First-principles data

| formula | symmetry | system | measured | theory | remark | m_e* [m_0] |
|---|---|---|---|---|---|---|
| alpha-anhydrous cadmium sulfate | - | - | - | PBEsol | - | 0.42 |
| Ga2SiO5 | Pnnm | under biaxial strain of +1% in the (010) plane | - | r²SCAN+D3(BJ) | - | 0.36 |
| SrBi2Ta2O9 | I4/mmm | -3% biaxial strain in the (001) plane | - | PBEsol | - | 0.40 |
| Lu3TaO7 | C222_1 | - | - | r²SCAN+rVV10 | - | 1.34 |
| lisitsynite (KBSi2O6) | - | 4.5 GPa | - | r2SCAN | - | 0.52 |
| GeSi5 | P2/m | - | - | PBE | - | 0.27 |
| cubic BaTiO3 | Pm-3m | +1% biaxial strain in the (001) plane | unstrained BaTiO3 (P4mm): electron mass 6.5 m_e | PBEsol | - | 0.59 |
| HfSiO4 | Cmmm | +1.5% shear strain between [010] and [100] | - | PBE | - | 0.53 |
| LaYAl2O6 | I-42m | - | - | PBEsol | - | 0.63 |
| ordered AlSe0.75S0.25 | P3m1 | - | - | revPBE+D3(BJ) | - | 0.69 |
| ScAlBN3 | P3m1 | - | - | r²SCAN+rVV10 | doubtful | 2.24 |
| CdSnO2 | P2_1/m | 4 GPa | - | optB88-vdW | - | 0.37 |